Calculated properties

Fe7AlN2 (iron aluminum nitride) [No. 123] (constrained to the Fe7InN2 lattice) was studied in HSE, where its maximum site-projected spin moment equals 3.043 μ_B. intermetallic Fe3CoAl4 [No. 123] (external pressure of 2 GPa) was studied in GGA-PBEsol, where its total magnetic moment per atom equals 0.22 μ_B/atom. Y4BSeS2 [No. 74] (Imma ordering, 46% unlike pairs) was studied in PET-MAD-S 1.6 (machine-learned potential), where its relative energy vs. Cmmm ordering equals 37.45 meV/atom. Sc2In3YN6 (scandium indium yttrium nitride) [No. 156] was studied in GGA-PBEsol, where its ε(0) equals 43.3.